Calculated properties

We ran DFT-r2SCAN on substitutional molybdenum on an tungsten site in a-Ni55W45 (site average) (remark: this method missed its lab check; a learned potential made the glass; only 1 site gave a value; sites were chosen for an easy hop of the host's atom) and found that its activation energy of the vacancy hop relative to W's own (barrier difference less binding) is -0.04 eV.
We ran DFT-r2SCAN on an O–H defect pair (O_C–H_i) in 4H-silicon carbide in P6_3mc (4H polytype, +1 charge state, C site with 4 Si neighbors at 1.88–1.90 Å) and found that its Bader charge of Si (one atom 1.6 Å from the defect's centre) is 2.75 e, its Bader charge of Si (one atom 2.0 Å from the defect's centre) is 2.67 e, its Bader charge of Si (mean over 2 atoms 2.3 Å from the defect's centre) is 2.81 e, its Bader charge of C (mean over 2 atoms 2.7 Å from the defect's centre) is -2.70 e, its Bader charge of C (mean over 4 atoms 3.0 Å from the defect's centre) is -2.73 e and its Bader charge of C (one atom 3.1 Å from the defect's centre) is -2.70 e.
We ran harmonic transition-state theory on optB88-vdW//rev-vdW-DF2 on CH3CH(a) → CH3C(a) + H(a) on the Al-terminated (100) face of RuAl (remark: the same calculation in rev-vdW-DF2 missed its lab check on barriers) and found that its log10 of the forward rate constant in s⁻¹ (200 °C) is -2.1, its log10 of the forward rate constant in s⁻¹ (300 °C) is 0.5, its log10 of the forward rate constant in s⁻¹ (400 °C) is 2.4 and its log10 of the backward rate constant in s⁻¹ (300 °C, per site at unit coverages) is 6.1.
We ran DFT-HSE06 on a V_O–H complex near the Si(001)/Al2O3 interface (0.2 Å into the amorphous Al2O3 from interface 1, the upper (001) face of Si against Al2O3) (remark: one site in one model; not checked against measurements) and found that its binding energy (positive if bound) relative to a free H atom (charge 0 before and after) is 1.32 eV, its binding energy (positive if bound) relative to a free H atom (Fermi level at the VBM of Si) is 2.39 eV and its binding energy (positive if bound) relative to a free H atom (Fermi level at mid-gap of Si) is 1.82 eV.
When an In atom (bonded to 6 O at 2.04 to 2.30 Å) in amorphous In-Ga-Zn oxide (In:Ga:Zn = 4:2:3) (defect-free, quenched sample 6) is calculated with HSE06 on r2SCAN geometries (remark: such values missed their lab check, which had only other elements; a learned potential made the glass; the sign means little, as η is near 1), the quadrupole coupling C_Q of ¹¹⁵In is 251 MHz.
We ran DFT-HSE06 on a Sc–vacancy defect pair (ScGa–VN) in gallium(III) nitride (total magnetic moment 0 μB for q = +3 and 1 μB for q = +2, metastable configuration at q = +3) (remark: the pair isn't bound at some charges) and found that its transition level above valence band (+3/+2) is 0.17 eV and its transition level below conduction band (+3/+2) is 3.05 eV.
We ran LAK on r2SCAN geometries on an In atom (bonded to 6 O at 2.08 to 2.46 Å) in amorphous In-Ga-Zn-O (In:Ga:Zn = 10:1:1) (sample 1, generated by quenching, no defect introduced) (remark: such values missed their lab check, which had only other elements; a learned potential made the glass; the sign means little, as η is near 1) and found that its quadrupole coupling C_Q of ¹¹⁵In is -196 MHz.
When c-[C(C(CH2)(CH3))CHCHC(CH3)(O)CHCH]* + O* → c-[C(C(CH)(CH3))CHCHC(CH3)(O)CHCH]* + OH* on Ru(10-11) is calculated with harmonic transition-state theory on RPBE//rev-vdW-DF2, the log10 of the forward rate constant in s⁻¹ (200 °C, per site at unit coverages) is -2.3, the log10 of the forward rate constant in s⁻¹ (300 °C, per site at unit coverages) is 0.5, the log10 of the forward rate constant in s⁻¹ (400 °C, per site at unit coverages) is 2.4 and the log10 of the backward rate constant in s⁻¹ (300 °C, per site at unit coverages) is 5.0.
When the reaction Si-CH3 + H2 → Si-H + CH4 of one molecule with one Si-CH3 bond in organosilicate glass (SiCOH) in porous form (methyl:Si = 2:3, cell formula Si27C18O45H54) (one site picked for a low-lying TS, d(Si–C) = 1.84 Å, attacked Si bound to 3 O + 1 C, leaving C to 3 H + 1 Si, ∠Si–C–X = 109°, 111°, 112°) is calculated with transition-state theory on r2SCAN+rVV10 (remark: not checked against measurements; the glass is a bond-switching model; other bonds change too; may be several orders of magnitude too high; no tunnelling or back reaction), the log10 of the rate constant in s⁻¹ (once the molecule is beside the bond, 25 °C) is -41.1 and the log10 of the rate per bond in s⁻¹ (in equilibrium with the gas at 1 bar, 25 °C) is -43.7.
When SiClI3/MoSi2(10-11) (hexagonal phase, Si termination) is calculated with rev-vdW-DF2, the Cl-Si bond length within the adsorbate is 2.05 Å and the longest Si-I bond length within the adsorbate is 2.47 Å.
When benzotriazole adsorbed on β-Si3N4(0001) with 6.0 NH2 and 6.0 NH per nm² (coverage 0.67 × 10¹⁴ cm⁻², molecular state) is calculated with ωB97M-V//r2SCAN+rVV10 (remark: not checked against measurements), the adsorption energy (negative if bound) is -0.79 eV.
We ran scalar-relativistic r2SCAN on a two-atom system of uncharged Kr and Sb in free space (putative electronic ground state) and found that its highest occupied orbital energy (2.2 Å apart) is -3.76 eV, its highest occupied orbital energy (2.4 Å apart) is -3.87 eV, its highest occupied orbital energy (2.6 Å apart) is -3.99 eV, its highest occupied orbital energy (2.8 Å apart) is -4.54 eV, its highest occupied orbital energy (3 Å apart) is -4.95 eV and its highest occupied orbital energy (3.25 Å apart) is -5.31 eV.
We ran rev-vdW-DF2 on CH3C(CH2)CH3/Mo(321) and found that its zero-point energy change on adsorption is -0.03 eV, its net Bader charge on the adsorbate is -0.57 e, its work function change on adsorption (one adsorbate per 1.11 nm²) is -0.30 eV and its highest harmonic wavenumber of the adsorbate is 2992 cm-1.
When 3L MoSe2/WSe2/WSe2 (bottom → top, AbA CaC AbA) (site letters run upward, cations lowercase and anions uppercase, layers constrained to equal in-plane lattice constants) is calculated with r2SCAN+rVV10 (remark: not checked against measurements), the electron transfer upward from layer 1 to layer 2 is -2.60 ×10¹² cm⁻² and the electron transfer upward from layer 2 to layer 3 is 1.50 ×10¹² cm⁻².
When LiZnGe in P-6m2 (after r2SCAN structural relaxation) is calculated with DFT-r2SCAN, the mean Fermi velocity is 8.44 ×10⁵ m/s.
We ran HISS on a doubly H-occupied O vacancy in amorphous indium gallium zinc oxide (In:Ga:Zn = 3:2:1) (site average) (remark: a learned potential made the glass; not checked against measurements) and found that its transition level below conduction band (+2/0) is -0.40 eV and its transition level below conduction band (+2/0, after any downhill hop at each charge) is -0.36 eV.
We ran DFT-r2SCAN on an O atom (bonded to 1 In, 1 Ga and 1 Zn; 3.56 Å from the defect) at interstitial H (charge +1; as a hydroxyl; nearest metals Zn at 2.2 Å, Zn at 2.4 Å, Ga at 2.4 Å, Zn at 2.5 Å and Zn at 2.5 Å) in amorphous In-Ga-Zn-O (In:Ga:Zn = 1:3:2) (remark: not checked against measurements; a learned potential made the glass; without the cell's charged background, about 0.2 eV higher per unit of positive charge; with the core hole its sign may differ) and found that its initial-state O 1s binding-energy shift (relative to its element's mean in the defect-free film) is -0.20 eV and its initial-state O 1s binding-energy shift (relative to the same atom without the defect) is -0.02 eV.
We ran ωB97M-V/SMD//B3LYP-D4 on the fifth intermediate in the aqueous cleavage of the Si-N bond of Si(NHSiH3)3-NH2 (a cluster model of silicon nitride) by HF with H3PO4 (3 further explicit waters, etchant at 1 mol/L, its parts already together, associative path; at this point: adduct) and found that its Si-N Wiberg bond order (bond to the leaving group) is 0.44, its intrinsic atomic orbital charge on the central Si is 1.75 e, its intrinsic atomic orbital charge on the leaving N is -0.76 e and its Si-F Wiberg bond order (new bond) is 0.44.
We ran PBEsol ΔSCF on r2SCAN+rVV10 geometries on an N atom (in C6H18N3Sn; bonded to 2 C and Sn) of reacted Sn(NMe2)4 (split into C6H18N3Sn (on Si) and C2H6N (on Si)) on bare (100)-oriented silicon surface with asymmetric dimers in a primitive (2×2) pattern (adsorbate coverage of 0.85 per nm²) (remark: not checked against measurements; other products may be lower) and found that its core-level N 1s binding-energy shift (relative to N bonded to 2 C and Sn in gaseous Sn(NMe2)4) is -0.32 eV.
We ran PBE0-D3(BJ)//ωB97X-D3(BJ) on gaseous WCl3(NH2) (name: amidotrichlorotungsten) (remark: the singlet is spin-contaminated, so the true gap is probably about twice this) and found that its electronic energy of the singlet relative to the triplet is 0.25 eV.
We ran HSE06 on r2SCAN geometries on an O atom (bonded to 4 Zn; 3.12 Å from the defect) at an O vacancy holding one H (charge -1; as H on metal; the missing O was bonded to 1 Ga and 3 Zn; nearest metals Ga at 1.7 Å, Zn at 2.0 Å, Zn at 2.5 Å, Zn at 2.6 Å and Zn at 3.3 Å) in amorphous In-Ga-Zn-O (In:Ga:Zn = 1:1:4) (remark: such values missed their lab check; a learned potential made the glass; it may ionize in a larger cell; metals trap two of the electrons, and in HSE06 such forms are almost never as stable as charge +1; includes a lasting rearrangement of the glass) and found that its quadrupole coupling C_Q of ¹⁷O is -2.80 MHz.
We ran PW6B95-D3(BJ)//ωB97X-D3(BJ) on the gas-phase addition RuO4 + SiH4 → RuO2(SiH3O)(OH) (remark: not checked against measurements) and found that its reaction enthalpy at 298 K is -318.3 kJ/mol.
We ran LAK on r2SCAN geometries on an O atom (neighbours In at 2.06 Å (which has 5 O), In at 2.10 Å (4 O), In at 2.13 Å (6 O); 3.39 Å from the defect) at an O vacancy (charge +1; the missing O was bonded to 3 In and 1 Zn; nearest metals Zn at 1.9 Å, In at 2.1 Å, In at 2.4 Å, In at 2.7 Å and Zn at 3.6 Å) in amorphous In-Ga-Zn-O (In:Ga:Zn = 1:1:2) (remark: not checked against measurements; a learned potential made the glass; it may ionize in a larger cell; this form is never the stable one in HSE06) and found that its isotropic ¹⁷O hyperfine coupling is -53.5 MHz, its principal ¹⁷O hyperfine value (smallest in size) is -43.5 MHz, its principal ¹⁷O hyperfine value (middle in size) is -43.6 MHz and its principal ¹⁷O hyperfine value (largest in size) is -73.5 MHz.
We ran DFT-r2SCAN on an O atom (bonded to 3 Ga; 1.87 Å from the defect) at an O vacancy holding one H (charge -1; as H on metal; the missing O was bonded to 3 Ga; nearest metals Ga at 1.6 Å, In at 1.8 Å, Ga at 2.1 Å, Ga at 3.1 Å and Ga at 3.4 Å) in amorphous In-Ga oxide (In:Ga = 1:5) (remark: not checked against measurements; a learned potential made the glass; metals trap two of the electrons, and in HSE06 such forms are almost never as stable as charge +1; without the cell's charged background, about 0.2 eV higher per unit of positive charge; with the core hole its sign may differ) and found that its initial-state O 1s binding-energy shift (relative to its element's mean in the defect-free film) is -0.02 eV and its initial-state O 1s binding-energy shift (relative to the same atom without the defect) is 0.20 eV.
We ran PBEsol ΔSCF on r2SCAN+rVV10 geometries on an Al atom (in C2H6Al; bonded to 2 C, and to 2 O of the surface) of the adsorbed product of the step O-H* + AlMe3 → O-AlMe2* + CH4 on amorphous InGaZnO4 with 6.9 OH groups/nm² (adsorbate coverage of 0.86 per nm²) (remark: not checked against measurements; one small patch, and a learned potential made the glass; the surface is metastable, as it has a lower form; the product may have lower forms) and found that its core-level Al 2p3/2 binding-energy shift (relative to Al bonded to 3 C in gaseous AlMe3) is -1.94 eV.
We ran DLPNO-CCSD(T)/CBS//B3LYP-D4 plus ωB97M-V/SMD solvation on the transformation of CH3C(O)OOH plus SiF(OH)(SiH3)2 into CH3COOH plus SiF(OH)(SiH3)(OSiH3) under aqueous conditions (undissociated solutes at 1 mol L⁻¹ in pure water, no explicit solvent molecules) (remark: checked against only a few measurements) and found that its Gibbs energy of reaction at 25 °C is -558.5 kJ/mol.
We ran r2SCAN ΔSCF on Al on B's site in h-BN in P63/mmc (at the measured lattice, charge 0, atom: B with 3 N at 1.43 to 1.50 Å, 2.7 Å from the defect) (remark: such values missed their lab check, which had only other elements) and found that its core-level B 1s binding-energy shift (relative to the perfect crystal) is 0.74 eV, its initial-state part of the B 1s shift (relative to the perfect crystal) is 0.81 eV and its final-state (screening) part of the B 1s shift (relative to the perfect crystal) is -0.07 eV.
We ran optB88-vdW//rev-vdW-DF2 on the splitting of surface-bound SiI3OC(CH3)(CHC(CH3)(O)) into surface-bound acac and SiI3 fragments on the NiSi2(111) slab terminated by silicon (acac: acetylacetonate) (remark: not checked against measurements; a lower, chelated state may have been missed) and found that its reaction energy (each species adsorbed separately) is -0.28 eV.
We ran rev-vdW-DF2//r2SCAN+rVV10 on the etch step CH2F2(g) → CH2F (on 1 O and 1 Zn) + F (on 1 Zn) (CH2F2 breaking its C-F bond) on clean wurtzite ZnO(10-10) surface (1.34 nm² supercell) (remark: not checked against measurements) and found that its adsorption energy before reaction (negative if bound) is -0.52 eV and its reaction energy (from the separated reactants to the product) is -1.38 eV.
When Cl adsorbed on a freestanding MoSe2 monolayer (0.66 adsorbates per nm²) is calculated with r2SCAN+rVV10, the net Bader charge on the adsorbate is -0.39 e, the vacuum level shift on adsorption is 0.48 eV and the magnitude of the adsorbate's Hirshfeld spin moment is 0.44 μB.
We ran DFT-HSE06 on an O dangling bond (backed by one Si) near the interface of SiO2 on Si(001) under 1.5% biaxial compression (5.4 Å into the amorphous SiO2 from interface 1, Fermi level at the VBM of Si, against H2 molecules) (remark: one site in one model; a nearby site is lower; a lower state of another sort isn't counted; not checked against measurements) and found that its formation energy from the H-passivated site (charge -1) is 2.96 eV.
When the reaction O-H* + MoF6 → O-MoF5* + HF at a full inhibitor layer of (dimethylamino)trimethylsilane (bound by SiMe3(NMe2) + H* → SiC3H9* + C2H7N; 2.8 per nm²) on amorphous SiO2 with 4.1 OH/nm² (supercell area 1.45 nm², p_gas = 10 Pa) is calculated with transition-state theory on optB88-vdW//r2SCAN+rVV10 (remark: not checked against measurements; one patch of a glass that a learned potential made; the slab has a lower form; with estimated vibrations), the log10 of the rate constant of the reaction from the adsorbed state in s⁻¹ (400 °C) is -2.1.